DFT results

We ran HSE06 with spin–orbit coupling on holes in ordered Mg0.75Cd0.25O [Pmmm] and found that its maximum S²σ/τ at room temperature is 10 ×10¹⁰ W/(m K² s), its maximum S²σ/τ at 600 K is 25 ×10¹⁰ W/(m K² s) and its maximum S²σ/τ at 900 K is 46 ×10¹⁰ W/(m K² s).
We ran r²SCAN with spin–orbit coupling on holes in Sr2WO5 [Pnma] and found that its 900 K Seebeck coefficient when doped to 1e+18 carriers per cubic centimeter is 849 μV K⁻¹, its 900 K Seebeck coefficient when doped to 1e+19 carriers per cubic centimeter is 650 μV K⁻¹, its 900 K Seebeck coefficient when doped to 1e+20 carriers per cubic centimeter is 452 μV K⁻¹ and its 900 K Seebeck coefficient when doped to 1e+21 carriers per cubic centimeter is 256 μV K⁻¹.
We ran r2SCAN on YP5O14 [C2/c] and found that its √⟨u_a²⟩ of O at 298 K is 0.112 Å, its u_rms(O) along b at 298 K is 0.110 Å and its rms displacement of O along c at 298 K is 0.106 Å.
When holes in In2Ge2O7 [Fd-3m] is calculated with HSE06 with spin–orbit coupling, the 900 K Seebeck coefficient when doped to 1e+18 carriers per cubic centimeter is 868 μV K⁻¹, the 900 K Seebeck coefficient when doped to 1e+19 carriers per cubic centimeter is 669 μV K⁻¹, the 900 K Seebeck coefficient when doped to 1e+20 carriers per cubic centimeter is 471 μV K⁻¹ and the 900 K Seebeck coefficient when doped to 1e+21 carriers per cubic centimeter is 270 μV K⁻¹.
We ran r2SCAN on Ho3Au3Sb4 (holmium gold antimonide) [I-43d] (T = 600 K) and found that its 50% thermal conductivity accumulation frequency is 25 cm⁻¹ and its 90% thermal conductivity accumulation frequency is 68 cm⁻¹.
When BaZnBe2B2O6F2 [P-3] (T = 300 K) is calculated with r2SCAN, the median group velocity v_g of the heat carriers in the most thermally resistive direction is 1.8 km s⁻¹ and the median lifetime of phonons carrying heat along the worst-conducting direction is 7.7 ps.
We ran r2SCAN on Ba2AgPtO6 [I4/m] (at 300 K) and found that its κ_L,a is 1.9 W m-1 K-1, its phonon thermal conductivity along b is 1.9 W m-1 K-1 and its lattice thermal conductivity along the c axis is 1.4 W m-1 K-1.
When CuAuAl2Te4 (copper gold aluminum telluride) [I-4] (T = 300 K) is calculated with r²SCAN+rVV10, the cubic anharmonic force as a percentage of the harmonic force at classical thermal displacements is 21, the percent of heat-carrying phonon scattering due to four-phonon processes is 28 and the wave-like tunneling share of κ_L in percent is 6.